Q: What does RPBE//rev-vdW-DF2 give for HF adsorbed on Si-terminated Mo3Si(110) precovered with 8.9 F per nm² (1.35 nm² cell) (remark: the same calculation in rev-vdW-DF2 missed its lab check on clean surfaces; the surface itself rearranges; it binds differently on the clean surface)?
A: The weakening of adsorption relative to the clean surface (positive if weaker) is -0.38 eV.

Task: estimate the optB88-vdW//rev-vdW-DF2 result for CH<sub>2</sub>OH adsorbed on the (0001) surface of Ru precovered with 3.1 Me-amd per nm² (1.59 nm² cell, Me-amd: N,N'-dimethylacetamidinate) (remark: the same calculation in rev-vdW-DF2 missed its lab check on clean surfaces; the clean surface's cell may differ in width).
Answer: weakening of adsorption relative to the clean surface (positive if weaker) 0.46 eV

Q: What does r²SCAN+rVV10//rev-vdW-DF2 give for NO adsorbed on Mo(110) precovered with 2.3 acac per nm² (1.75 nm² cell, acac: acetylacetonate) (remark: the same calculation in rev-vdW-DF2 missed its lab check on clean surfaces; the layer has a lower arrangement that the search missed; the clean surface's cell may differ in width)?
A: The weakening of adsorption relative to the clean surface (positive if weaker) is 0.17 eV.

Task: estimate the r²SCAN+rVV10//rev-vdW-DF2 result for Ir(hfac)(CO)2 adsorbed on Ir(211) precovered with 1.1 hfac per nm² (1.82 nm² cell, hfac: hexafluoroacetylacetonate) (remark: the same calculation in rev-vdW-DF2 missed its lab check on clean surfaces; an adsorbed state may be short-lived).
Answer: weakening of adsorption relative to the clean surface (positive if weaker) 0.28 eV

Q: What does optB88-vdW//rev-vdW-DF2 give for Al(CH<sub>3</sub>)<sub>2</sub>Cl adsorbed on an aluminum-terminated Al<sub>3</sub>Ti(110) slab precovered with 15.0 fluorine atoms per nm² (1.4 nm² of surface per periodic cell) (remark: the same calculation in rev-vdW-DF2 missed its lab check on clean surfaces; the surface itself rearranges; the layer rearranges into a higher form than its reference, and a lower one may exist; an adsorbate has partly split; an adsorbed state may be short-lived; the layer has a lower arrangement that the search missed; may include a further rebuilding of the surface; it binds differently on the clean surface)?
A: The weakening of adsorption relative to the clean surface (positive if weaker) is -0.30 eV.

Q: What does RPBE//rev-vdW-DF2 give for Ti(C6H6)2 adsorbed on Si-terminated C54-TiSi2(111) precovered with 5.5 I per nm² (1.82 nm² cell) (remark: the same calculation in rev-vdW-DF2 missed its lab check on clean surfaces; it binds differently on the clean surface)?
A: The weakening of adsorption relative to the clean surface (positive if weaker) is -0.03 eV.

Q: What does r²SCAN+rVV10//rev-vdW-DF2 give for AlH(CH<sub>3</sub>) adsorbate on Al/Ni-terminated NiAl(110) with a preadsorbed iPr-dad density of 1.2 nm⁻² (1.64 nm² cell, iPr-dad: 1,4-diisopropyl-1,4-diazabutadiene) (remark: the same calculation in rev-vdW-DF2 missed its lab check on clean surfaces; the clean surface's cell may differ in width)?
A: The weakening of adsorption relative to the clean surface (positive if weaker) is 0.04 eV.

Q: What does RPBE//rev-vdW-DF2 give for Al(dmap)(CH3)2 adsorbed on Al-terminated θ-CuAl2(001) precovered with 3.3 dmap per nm² (1.83 nm² cell, dmap: 1-dimethylamino-2-propoxide) (remark: the same calculation in rev-vdW-DF2 missed its lab check on clean surfaces; it binds differently on the clean surface)?
A: The weakening of adsorption relative to the clean surface (positive if weaker) is 0.64 eV.

Task: estimate the RPBE//rev-vdW-DF2 result for CH3CH2OH adsorbed on Rh(111) precovered with 1.9 (Cp) per nm² (1.57 nm² cell) (remark: the same calculation in rev-vdW-DF2 missed its lab check on clean surfaces; the clean surface's cell may differ in width; it binds differently on the clean surface).
Answer: weakening of adsorption relative to the clean surface (positive if weaker) 0.21 eV

Task: estimate the r²SCAN+rVV10//rev-vdW-DF2 result for SiHCl<sub>2</sub> on Si-terminated TaSi<sub>2</sub>(10-12) with 3.9 preadsorbed N(CH<sub>3</sub>)<sub>2</sub> per nm² (1.53 nm² of surface per periodic cell) (remark: the same calculation in rev-vdW-DF2 missed its lab check on clean surfaces; the layer rearranges into a higher form than its reference, and a lower one may exist; an adsorbed state may be short-lived).
Answer: weakening of adsorption relative to the clean surface (positive if weaker) 0.78 eV

Q: What does RPBE//rev-vdW-DF2 give for SiH<sub>3</sub>N(CH<sub>3</sub>)<sub>2</sub> adsorbed on a silicon-terminated NbSi<sub>2</sub>(10-12) slab precovered with 6.5 bromine atoms per nm² (1.53 nm² of surface per periodic cell) (remark: the same calculation in rev-vdW-DF2 missed its lab check on clean surfaces; the surface itself rearranges; an adsorbed state may be short-lived; it may split as it lands; it binds differently on the clean surface)?
A: The weakening of adsorption relative to the clean surface (positive if weaker) is 0.72 eV.

Task: estimate the rev-vdW-DF2 result for Ni(EtCp) adsorbed on Ni/Si-terminated NiSi(111) precovered with 1.3 (EtCp) per nm² (1.54 nm² cell) (remark: this method missed its lab check on clean surfaces; the clean surface's cell may differ in width).
Answer: weakening of adsorption relative to the clean surface (positive if weaker) 0.34 eV

Task: estimate the rev-vdW-DF2 result for SiH3 adsorbed on Si-terminated CoSi2(111) precovered with 2.7 (Cp) per nm² (1.49 nm² cell) (remark: this method missed its lab check on clean surfaces; the search may have missed a lower arrangement of the layer; the clean surface's cell may differ in width).
Answer: weakening of adsorption relative to the clean surface (positive if weaker) 0.32 eV